First-principles data

We ran rev-vdW-DF2 on *CHCHCCHCHO + *O → *CCHCCHCHO + *OH on Ru(0001) (remark: this method missed its lab check) and found that its ETS − EIS, with the reactants adsorbed separately as the initial state is 1.46 eV.